At the DFT (PBEsol) level, a neutral Co vacancy in CoP3 [Im-3] (32-atom cell) shows a mean outward NN displacement Δr around the defect of -0.032 Å and a maximum host-atom displacement Δr_max of 0.068 Å. According to DFT (r2SCAN), a neutral Si vacancy defect (VSi) (next to 9 Si, 2 Ti and 3 Zr) in orthorhombic ordered Zr₀.₅Ti₀.₅Si₂ [F222, #22] (36-atom cell) has an electronic DOS in a window of about ±0.4 eV centered on the Fermi energy of 0.399 states/eV per atom.